Simulation summary

Formula  Method  B0 [GPa]
LiMgPdSn-type CrFeCoGa  DFT (r2SCAN)  133